[HSE06] C2HfZr (P4/mmm): theoretical band gap = 0.00 eV
[HSE06] C4H9NO (P2_1/c): theoretical band gap = 6.62 eV
[r2SCAN] GdYbCd2 (Fm-3m): theoretical band gap = 0.00 eV
[r2SCAN+rVV10] Tl2SrPuCl8 (P2/m): theoretical band gap = 0.28 eV
[r2SCAN] CaGa12Pd6 (R-3m): theoretical band gap = 0.00 eV
[HSE06] Cu2RbTaTe4 (Ama2): theoretical band gap = 1.78 eV
[HSE06] As2Li3Lu (P-3m1): theoretical band gap = 0.66 eV
[r2SCAN] MgO6PoRa2 (Fm-3m): theoretical band gap = 0.82 eV